At the DFT (r2SCAN) level, a Ta-for-Be substitution (Ta_Be) in wurtzite BeO (remark: the spin is unsure) shows a local moment on the Ta atom (charge -2, in its PAW sphere) of 0.51 μB.